Calculated properties

[r2SCAN on r2SCAN+rVV10 geometries] α-cristobalite SiO₂(101) surface with 4.9 single silanol groups per nm², intact adsorbed GeH2, coverage 0.61 per nm² (remark: at best metastable, as a reacted form is lower): ΔE_vac (adsorbate-covered minus adsorbate-free surface) = 0.11 eV